DFT results

HSE06 run on monoclinic HfO2, complex formed by a substitutional aluminum impurity at the hafnium site and a substitutional calcium impurity at the hafnium site (AlHf–CaHf) (remark: the host may rearrange around Al_Hf–Ca_Hf(0); the host may rearrange around Ca_Hf(0)) finished: binding energy Eb for neutral pair from neutral constituents (> 0 is attractive) = 1.18 eV